Simulation summary

* Co replacing Ni at a (111) twin boundary in NiSi (MnP-type), segregant areal density 0.88 nm^-2: r2SCAN (remark: the solute's site lies off the boundary plane) minimum Co-Si distance 2.24 Å, minimum Co-Ni distance 2.60 Å, extra boundary-normal displacement of the grains compared with the clean boundary (positive = expansion) -0.01 Å